Calculated properties

## a-SiO2 with a free-OH surface coverage of 1.4 groups/nm², etch step (*O)3Si(OH) + HF(g) + HF(g) → (*O)2SiF(OH) + *OH + HF(g) (HF breaking the Si-O back bond, with a second HF as the proton's relay), scission of the 1.66 Å bond at the Si with starting Si-O bonds of 1.62, 1.64, 1.64 and 1.66 Å, in-plane cell area 1.45 nm²
r2SCAN+rVV10 results
remark: one patch of a glass that a learned potential made; one site of one small amorphous model; other bonds change too; the surface is metastable, as it has a lower form; charges from the smooth valence density
QTAIM charge of the reacting Si atom in the transition state: 3.24 e
QTAIM charge of the reacting O atom in the transition state: -1.55 e